First-principles data

1. NiCp(NO) adsorbed on Ni-terminated δ-Ni2Si(100) (axes b < a < c) precovered with 13.4 Si per nm², 1.05 nm² cell: rev-vdW-DF2 (remark: an adsorbed state may be short-lived) r(N–O) within the adsorbate 1.46 Å